Formula & Symmetry & Case & Theory & Lowest optical phonon at the zone centre (negative if imaginary) [cm⁻¹] \\
\hline
L10 NiFe & P4/mmm & +1.5% uniaxial strain along [100] & HSE06 & 217.4 \\